DFT results

Formula & Space group & Method & Remark & Hole mass (harmonic mean over directions) [m_e] & experiment \\
\hline
ordered Sn0.25Ge0.25Si0.5O2 & Immm, orthorhombic & LAK & - & 1.380 & - \\
21R-SiC & - & rSCAN & - & 0.600 & SiC (alpha, wurtzite, P63mc): hole mass = 1 m_e (300 K) \\
ordered AgTa0.5Nb0.5O3 & C2, monoclinic & DFT-PBEsol & doubtful: the cells may differ in a second way, such as a distortion that only some of them made, so their differences needn't come from the stated change & 1.510 & - \\
Al2ScLaO6 & I-42m, tetragonal & DFT-PBEsol & - & 1.014 & - \\